| Crystal | System | Functional | Remark | Result |
|---|---|---|---|---|
| densified a-SiO2 | one triplet O2 molecule | PBE0-D3(BJ) on r²SCAN+rVV10 geometries | not checked against measurements; the glass is a bond-switching model; the search can miss sites where the gas takes an electron or reacts; in some cells a lower path may be missing | median of ETS − E_gas for permeation over 5 cells (TS: highest point of the easiest path through the glass, gas: free-gas reference state) 1.76 eV; energy barrier for diffusion along the easiest path through the glass (highest point minus lowest-energy site, median of 5 supercells) 1.70 eV |
| porous OSG low-k dielectric (SiCOH) with Si:CH3 = 3:2 (represented by Si27C18O45H54) | one H2 molecule, at the bottleneck in one periodic cell, closest contact 2.72 Å between H of the gas and H of the glass, opening centred 2.77 Å from the nearest atom of the undisturbed structure | r²SCAN on r²SCAN+rVV10 geometries | not checked against measurements; the glass is a bond-switching model; the top is approximate, as no saddle converged | activation energy for permeation, from the gas phase to the top of the easiest path through the glass -0.01 eV; diffusion barrier (highest point on the lowest-barrier path through the glass, relative to the lowest-energy site) 0.01 eV |
| amorphous Si44N62H26 (a model of SiN:H at 20 at.% H concentration) | one Kr atom, at the bottleneck of one cell, in a ring of 6 Si and 6 N atoms, centered 0.92 Å from the nearest atom of the unperturbed glass, shortest contact Kr–H 2.26 Å | PBE0-D3(BJ) on r²SCAN+rVV10 geometries | not checked against measurements; the glass is a bond-switching model | activation energy for permeation, from the gas phase to the top of the easiest path through the glass 4.87 eV; diffusion barrier (highest point on the lowest-barrier path through the glass, relative to the lowest-energy site) 5.29 eV |
| amorphous organosilicate dielectric (SiCOH) averaging 0.33 methyl groups per silicon atom (simulated as Si30C10O55H30) | one N2 molecule, bottleneck of one cell, d(center–nearest atom) = 1.83 Å in the unperturbed host, guest–host d_min = 2.46 Å for N···H | r²SCAN+rVV10 | not checked against measurements; the glass is a bond-switching model | activation energy for permeation, from the gas phase to the top of the easiest path through the glass 0.36 eV; diffusion barrier (highest point on the lowest-barrier path through the glass, relative to the lowest-energy site) 0.58 eV; ΔZPE (permeation barrier) 0.04 eV |